Simulation summary

| compound | symmetry | system | method | remark | result |
|---|---|---|---|---|---|
| NbTa$_8$ | I4/mmm | - | WC | - | DOS near E$_F$ (about ±0.4 eV) 1.355 states/eV per atom |
| Ta3Ru2Al | P4/mmm | - | r²SCAN+D3(BJ) | - | DOS near E$_F$ (about ±0.4 eV) 0.650 states/eV per atom |
| TiRuP | P31m | sulfur atom occupying a phosphorus lattice site (SP) (next to 6 Ru and 3 Ti), 1/9 substitution | MS0 | - | DOS near E$_F$ (about ±0.4 eV) 0.555 states/eV per atom |
| BaSc$_2$Pt$_2$ | I4/mmm | neutral antisite scandium on the platinum sublattice (ScPt), supercell size: 25 atoms | optB86b-vdW | - | DOS near E$_F$ (about ±0.4 eV) 0.957 states/eV per atom |
| MnCrGa | Fmm2 | - | DFT-PBEsol | - | DOS near E$_F$ (about ±0.4 eV) 0.712 states/eV per atom; excess enthalpy over a mechanical mixture of I4/mmm Mn$_2$Ga and I4/mmm Cr$_2$Ga -25.77 meV/atom |
| La$_3$CuN$_3$ | P4/mmm | neutral hydrogen in an interstitial position ($\mathrm{H_{i}}$), supercell size: 28 atoms | DFT (LDA) | - | DOS near E$_F$ (about ±0.4 eV) 0.201 states/eV per atom |
| Nb2VMo | Fm-3m | neutral Mo-on-V antisite, 32-atom cell | DFT-HSE06 | - | DOS near E$_F$ (about ±0.4 eV) 0.960 states/eV per atom |
| TiTa2Ru5Al2 | P4/mmm | Fe substituting for Ru (next to 8 Al), 4% Fe | v2-sregTM | - | DOS near E$_F$ (about ±0.4 eV) 0.401 states/eV per atom |
| Hf$_2$Nb$_2$WC$_5$ | R3m | neutral oxygen in an interstitial position ($\mathrm{O_{i}}$), supercell size: 40 atoms | DFT-r2SCAN | - | DOS near E$_F$ (about ±0.4 eV) 0.266 states/eV per atom |
| Zr2VAl3 | R-3m | - | DFT (LDA) | - | DOS near E$_F$ (about ±0.4 eV) 0.923 states/eV per atom |
| Co$_4$PtNiAl$_2$ | C2/m | neutral cobalt vacancy (VCo) (next to 4 Al, 4 Co, 3 Ni and 1 Pt), supercell size: 32 atoms | DFT-HSE06 | doubtful: the cells may be in different spin or electronic states, so their differences needn't come from the stated change | DOS near E$_F$ (about ±0.4 eV) 0.281 states/eV per atom; spin polarization near the Fermi level -5.70 %; total magnetic moment per cell 30.53 μB; maximum local spin moment 2.094 μB |
| Sn$_5$Ge$_4$Si | Cm | antimony atom occupying a tin lattice site (SbSn) (site 5 of 5), x_Sb = 6.67% | DFT-HSE06 | - | DOS near E$_F$ (about ±0.4 eV) 0.177 states/eV per atom |